DFT results

Al3N2As in Imm2, (100) surface plane, 6.6 Å thick film | PBE+D3(BJ) | CBM depth below vacuum: 3.40 eV
Mo4S3Se4Te in Pm, neutral vacant Se site (site 1 of 4), supercell size: 24 atoms, reference: pure elements | LDA (remark: doubtful: it includes the strain energy of another functional's geometry) | formation enthalpy: 2.97 eV
TiWGe2Si2 in F222, (110) surface plane, 8.2 Å thick film | PBE (remark: doubtful: it includes the strain energy of another functional's geometry) | E_surf: 1.78 J/m²
Pb5S4Se in I4/mmm | LDA | K0: 64 GPa
wurtzite BeO in P63mc, (10-10) surface, 7.0 Å film | HSE06@PBE | calculated lowest direct band-gap energy E_dir: 7.275 eV; vs experimental value: bulk BeO (wurtzite, P63mc): band gap = 10.63 eV (77 K, direct)
CoNiSi4 in R-3m, (10-10) surface plane, 5.4 Å thick film | r2SCAN | calculated electronic band gap: 0.00 eV
WMoO6 in P4mm | PBE | lattice parameter a: 5.324 Å | unit-cell edge length c: 4.077 Å
B2 AlIr in Pm-3m, neutral Ir vacancy, 32-atom cell, Ir-rich | MACE-MPA-0 (machine-learned potential) | formation enthalpy: 1.65 eV